Computed values

Calculations on the (100) surface of Pb4CdS5 [Immm] (8.2 Å film) with HSE06 yield an electron affinity of 3.03 eV.
Calculations on a (11$\bar{2}$0)-oriented surface of WMo$_2$AlN$_4$ [P3m1] (film 5.9 angstroms in thickness) with HSE06 yield an electron affinity of 3.59 eV.
With BLYP, we obtain for a (100)-oriented surface of ordered Cd$_{0.8}$Hg$_{0.2}$S$_{0.2}$Se$_{0.8}$ [Imm2] (film 6.4 angstroms in thickness) an electron affinity of 3.94 eV.
Calculations on a (110)-oriented surface of Ag$_2$Cu$_3$F$_8$ [C2/m] (film 15.3 angstroms in thickness) with r2SCAN (remark: doubtful: the cells may differ in a second way, such as a distortion that only some of them made, so their differences needn't come from the stated change) yield an electron affinity of 5.78 eV.
Calculations on a (11$\bar{2}$0)-oriented surface of La$_2$ZnVO$_6$ [R$\bar{3}$] (film 8.4 angstroms in thickness) with PBEsol yield an electron affinity of 3.61 eV.
Calculations on a (11-20) film of RbNaTlBi (about 11 Å thick (on the ordered crystal's own axes)) with r2SCAN yield an electron affinity of 2.20 eV.
With r2SCAN, we obtain for the (010) surface of SrAgBiSe3 [P21/m] (10.4 Å film) an electron affinity of 3.88 eV.
Calculations on a two-dimensional crystal of GeSbSe [C2/m] (1L) with rev-vdW-DF2 yield an electron affinity of 4.60 eV.
With sX-LDA, we obtain for a (010)-oriented surface of PbCdSnTe$_3$ [Imm2] (film 12.6 angstroms in thickness) (remark: doubtful: this k-mesh is coarse for a metal) an electron affinity of 4.31 eV.
With WC, we obtain for a (11$\bar{2}$0)-oriented surface of ordered Cd$_{0.4}$Zn$_{0.6}$Se [R3m] (film 8.2 angstroms in thickness) an electron affinity of 4.05 eV.
With r2SCAN+rVV10, we obtain for a (100)-oriented surface of Na$_2$CrO$_4$ [I$\bar{4}$2m] (film 8.3 angstroms in thickness) an electron affinity of 4.22 eV.
Calculations on the (10-10) surface of HfPo [P63/mmc] (6.4 Å film) with HSEsol yield an electron affinity of 3.58 eV.
Calculations on a two-dimensional crystal of HfSnPtSe$_6$ [Cm] (2 layers thick) with HSE06+D3 yield an electron affinity of 4.59 eV.
With HSE06, we obtain for a (100)-oriented surface of KFeAgF$_6$ [C2] (film 11.8 angstroms in thickness) an electron affinity of 6.41 eV.
With r2SCAN, we obtain for a (001)-oriented surface of NaLiTe [Pnma] (film 8.3 angstroms in thickness) an electron affinity of 1.52 eV.
Calculations on the (11-20) surface of PbVAsO6 [P312] (5.0 Å film) with HSE06 yield an electron affinity of 4.62 eV.
Calculations on a (110)-oriented surface of SrTiF$_6$ [Fm$\bar{3}$m] (film 9.1 angstroms in thickness) with HISS yield an electron affinity of 4.08 eV.
Calculations on a (100)-oriented surface of tetragonal zircon BiVO$_4$ (film 3.7 angstroms in thickness) with LDA yield an electron affinity of 4.36 eV.
Calculations on a (11$\bar{2}$0)-oriented surface of ordered Na$_{0.5}$Li$_{0.5}$BeAs [P$\bar{3}$m1] (film 3.8 angstroms in thickness) with LDA yield an electron affinity of 2.84 eV.
With PBEsol, we obtain for a (010)-oriented surface of V$_2$Ti$_2$O$_7$ [P$\bar{1}$] (film 15.0 angstroms in thickness) an electron affinity of 5.10 eV.
Calculations on the (11-20) surface of In2Al3P5 [R3m] (8.0 Å film) with r2SCAN yield an electron affinity of 4.05 eV.
With HISS, we obtain for a (010)-oriented surface of CuHgInTe$_3$ [Cm] (film 11.1 angstroms in thickness) an electron affinity of 3.87 eV.
Calculations on the (11-20) surface of CdZn4S2Te3 [R3m] (6.2 Å film) with HISS+SOC yield an electron affinity of 3.30 eV.
With r2SCAN, we obtain for a (100)-oriented surface of Tl$_4$InBr$_5$ [I4/m] (film 10.3 angstroms in thickness) an electron affinity of 2.74 eV.
With PBEsol, we obtain for a (110)-oriented surface of K$_2$NaCrH$_6$ [Fm$\bar{3}$m] (film 11.4 angstroms in thickness) an electron affinity of 2.43 eV.
With r2SCAN+D3(BJ)-ATM, we obtain for a (100)-oriented surface of In$_3$NSb$_2$ [I$\bar{4}$m2] (film 6.3 angstroms in thickness) an electron affinity of 4.40 eV.
With HSE06, we obtain for the (10-10) surface of InGeO3 [P-31m] (9.2 Å film) an electron affinity of 3.75 eV.
Calculations on the (11-20) surface of CsNiBr3 [P63/mmc] (7.4 Å film) with PBEsol yield an electron affinity of 4.33 eV.
Calculations on a (010)-oriented surface of ordered Ga$_{0.2}$Al$_{0.8}$As$_{0.4}$Sb$_{0.6}$ [Cm] (film 8.4 angstroms in thickness) with HISS+SOC yield an electron affinity of 3.97 eV.
With LDA, we obtain for the (110) surface of InBN2 [I-42d] (6.3 Å film) an electron affinity of 4.53 eV.
With mBEEF, we obtain for the (010) surface of Ag2HgSiSe3Te [Cm] (4.2 Å film) an electron affinity of 3.87 eV.
Calculations on a (111) thin film of CeO$_2$ (thickness of about 9 Å, with substitution of the outermost O by Se) with PBEsol yield an electron affinity of 6.25 eV.